Calculated properties

rev-vdW-DF2 predicts that the lithium barium magnesium germanide Li<sub>2</sub>BaMg<sub>2</sub>Ge<sub>2</sub> in R-3m has a ρ<sub>calc</sub> of 3.62 g/cm^3, a formation energy with respect to competing phases of -2 meV atom⁻¹ and a DOS at the Fermi level of 0.12 per eV per atom. r2SCAN+rVV10 predicts that the calcium bismuth oxide Ca<sub>10</sub>Bi<sub>4</sub>O<sub>3</sub> in I4/mmm has a ρ<sub>calc</sub> of 5.21 g/cm^3, a formation energy with respect to competing phases of 82 meV atom⁻¹, an atomization energy per atom of 4.16 eV per atom and a DOS at the Fermi level of 0.38 per eV per atom. r²SCAN gives intermetallic Ba<sub>2</sub>PbBi<sub>2</sub> in Immm a ρ<sub>calc</sub> of 7.59 g/cm^3, a formation energy with respect to competing phases of 1 meV atom⁻¹, an atomization energy per atom of 3.17 eV per atom and a DOS at the Fermi level of 0.38 per eV per atom. As measured, Mo2C (hexagonal close-packed, P63/mmc) has a density of 9.18 g/cm³. As measured, Mo2C (β, hexagonal, P63/mmc) has a cohesive energy of 7.18 eV per atom (atomization energy from thermochemical data at 298 K). r²SCAN predicts that molybdenum hemicarbide in P-31m has a ρ<sub>calc</sub> of 9.07 g/cm^3, a formation energy with respect to competing phases of 19 meV atom⁻¹, an atomization energy per atom of 6.40 eV per atom and a DOS at the Fermi level of 0.64 per eV per atom. r²SCAN predicts that the strontium iridium silicide SrIr<sub>2</sub>Si<sub>2</sub> in I4/mmm has a ρ<sub>calc</sub> of 9.84 g/cm^3, a formation energy with respect to competing phases of -122 meV atom⁻¹, an atomization energy per atom of 6.03 eV per atom and a DOS at the Fermi level of 0.24 per eV per atom. r²SCAN gives intermetallic Co<sub>2</sub>Ni<sub>4</sub>Cu in R-3m a ρ<sub>calc</sub> of 9.23 g/cm^3, a formation energy with respect to competing phases of 31 meV atom⁻¹, an atomization energy per atom of 4.55 eV per atom and a DOS at the Fermi level of 0.91 per eV per atom. r²SCAN predicts that the scandium nickel boride ScNi<sub>3</sub>B<sub>2</sub> in Imma has a ρ<sub>calc</sub> of 6.62 g/cm^3, a formation energy with respect to competing phases of -1 meV atom⁻¹, an atomization energy per atom of 5.60 eV per atom and a DOS at the Fermi level of 0.55 per eV per atom. r²SCAN gives intermetallic Mo<sub>4</sub>Ni<sub>3</sub> in P6/mmm a ρ<sub>calc</sub> of 9.98 g/cm^3, a formation energy with respect to competing phases of 71 meV atom⁻¹, an atomization energy per atom of 5.17 eV per atom and a DOS at the Fermi level of 0.84 per eV per atom. When BiTaO4 (phase not stated) is measured, the density is 9.149 g/cm³ (from XRD lattice parameters). r2SCAN+rVV10 predicts that BiTaO4 in Pnna has a ρ<sub>calc</sub> of 9.19 g/cm^3, a formation energy with respect to competing phases of -32 meV atom⁻¹ and an atomization energy per atom of 6.19 eV per atom. r2SCAN+rVV10 gives the lanthanum indium germanide La<sub>2</sub>InGe<sub>2</sub> in P4/mbm a ρ<sub>calc</sub> of 6.83 g/cm^3, a formation energy with respect to competing phases of -40 meV atom⁻¹, an atomization energy per atom of 4.73 eV per atom and a DOS at the Fermi level of 0.46 per eV per atom. r²SCAN predicts that Cu<sub>2</sub>CdSnTeS<sub>3</sub> in Cm has a ρ<sub>calc</sub> of 5.21 g/cm^3, a formation energy with respect to competing phases of 39 meV atom⁻¹ and an atomization energy per atom of 3.33 eV per atom. r2SCAN+rVV10 predicts that intermetallic CaIn<sub>7</sub> in Fm-3m has a ρ<sub>calc</sub> of 6.84 g/cm^3, an atomization energy per atom of 2.79 eV per atom and a DOS at the Fermi level of 0.49 per eV per atom. r2SCAN+U+rVV10 predicts that the nickel manganese oxide Ni<sub>2</sub>Mn<sub>3</sub>O<sub>8</sub> in C2/m has a ρ<sub>calc</sub> of 5.32 g/cm^3 and a formation energy with respect to competing phases of 37 meV atom⁻¹. r²SCAN gives intermetallic Sr<sub>3</sub>Zn<sub>3</sub>Al in C2/m a ρ<sub>calc</sub> of 4.08 g/cm^3, a formation energy with respect to competing phases of 13 meV atom⁻¹, an atomization energy per atom of 2.14 eV per atom and a DOS at the Fermi level of 0.64 per eV per atom. As measured, In2Te3 (F-43m) has a density of 5.8 g/cm³. optB86b-vdW predicts that Bi2Te3-type In2Te3 in R-3m has a ρ<sub>calc</sub> of 6.64 g/cm^3, a formation energy with respect to competing phases of 19 meV atom⁻¹ and a DOS at the Fermi level of 0.24 per eV per atom. In the lab, TaSe2 (P-3m1) shows a density of 8.569 g/cm³ (1T). r2SCAN+rVV10 gives 1T-tantalum(IV) selenide a ρ<sub>calc</sub> of 8.49 g/cm^3, an atomization energy per atom of 5.49 eV per atom and a DOS at the Fermi level of 0.53 per eV per atom. As measured, CuBC4N4 (P-43m) has a density of 1.849 g/cm³ (from X-ray cell). rev-vdW-DF2 gives copper(I) tetracyanoborate in P-43m a ρ<sub>calc</sub> of 1.88 g/cm^3 and a formation energy with respect to competing phases of 498 meV atom⁻¹. r2SCAN+rVV10 gives the palladium telluride Pd<sub>3</sub>Te<sub>8</sub> in R-3 a ρ<sub>calc</sub> of 8.04 g/cm^3, a formation energy with respect to competing phases of 33 meV atom⁻¹, an atomization energy per atom of 3.29 eV per atom and a DOS at the Fermi level of 0.47 per eV per atom. r2SCAN+D4 gives GeSiSe<sub>3</sub> in P2<sub>1</sub>/c a ρ<sub>calc</sub> of 4.35 g/cm^3 and a formation energy with respect to competing phases of 40 meV atom⁻¹. r²SCAN gives Cu<sub>3</sub>SiS<sub>4</sub> in Pmn2<sub>1</sub> a ρ<sub>calc</sub> of 4.14 g/cm^3, a formation energy with respect to competing phases of -13 meV atom⁻¹, an atomization energy per atom of 4.05 eV per atom and a DOS at the Fermi level of 0.63 per eV per atom. r²SCAN predicts that MnSbO4 in P21/c has a ρ<sub>calc</sub> of 6.09 g/cm^3, a formation energy with respect to competing phases of 20 meV atom⁻¹ and an atomization energy per atom of 4.62 eV per atom. r²SCAN gives Mg<sub>2</sub>AlAsN<sub>4</sub> in Pmn2<sub>1</sub> a ρ<sub>calc</sub> of 3.72 g/cm^3, a formation energy with respect to competing phases of 20 meV atom⁻¹ and an atomization energy per atom of 4.51 eV per atom. r²SCAN predicts that Y<sub>3</sub>GeSe<sub>2</sub> in Immm has a ρ<sub>calc</sub> of 5.59 g/cm^3, a formation energy with respect to competing phases of -8 meV atom⁻¹, an atomization energy per atom of 5.37 eV per atom and a DOS at the Fermi level of 0.27 per eV per atom. r²SCAN predicts that TmMg16Al12 in I-43m has a ρ<sub>calc</sub> of 2.57 g/cm^3, a formation energy with respect to competing phases of 5 meV atom⁻¹ and a DOS at the Fermi level of 0.38 per eV per atom. r²SCAN gives Y3AlO6 in Cmc21 a ρ<sub>calc</sub> of 4.96 g/cm^3, a formation energy with respect to competing phases of 16 meV atom⁻¹ and an atomization energy per atom of 7.03 eV per atom. r2SCAN+U predicts that the chromium zirconium oxide CrZr<sub>2</sub>O<sub>6</sub> in P-1 has a ρ<sub>calc</sub> of 5.65 g/cm^3 and a formation energy with respect to competing phases of 140 meV atom⁻¹. Measurements on K2BaSnTe4 (cubic) find a density of 4.745 g/cm³ (single crystal, calculated from X-ray cell). r2SCAN+rVV10 predicts that the potassium barium tin telluride K<sub>2</sub>BaSnTe<sub>4</sub> in I-42m has a ρ<sub>calc</sub> of 4.77 g/cm^3, a formation energy with respect to competing phases of 2 meV atom⁻¹ and an atomization energy per atom of 3.35 eV per atom. PBEsol gives Y4Bi3Te in I4/mmm a ρ<sub>calc</sub> of 7.73 g/cm^3, a formation energy with respect to competing phases of -2 meV atom⁻¹ and a DOS at the Fermi level of 0.27 per eV per atom. r2SCAN+rVV10 gives Pr<sub>2</sub>(CN<sub>2</sub>)<sub>3</sub> in C2/m a ρ<sub>calc</sub> of 4.23 g/cm^3 and a formation energy with respect to competing phases of -315 meV atom⁻¹. r²SCAN predicts that CuHg<sub>2</sub>BSe<sub>4</sub> in I-4 has a ρ<sub>calc</sub> of 7.33 g/cm^3, a formation energy with respect to competing phases of 39 meV atom⁻¹ and an atomization energy per atom of 2.84 eV per atom. r²SCAN predicts that the titanium aluminum carbide Ti<sub>2</sub>Al<sub>4</sub>C<sub>5</sub> in R-3m has a ρ<sub>calc</sub> of 3.64 g/cm^3, a formation energy with respect to competing phases of 74 meV atom⁻¹, an atomization energy per atom of 6.04 eV per atom and a DOS at the Fermi level of 0.18 per eV per atom. r²SCAN predicts that cobalt distannide in I4/mcm has a ρ<sub>calc</sub> of 9.04 g/cm^3, a formation energy with respect to competing phases of 112 meV atom⁻¹, an atomization energy per atom of 3.64 eV per atom and a DOS at the Fermi level of 0.29 per eV per atom.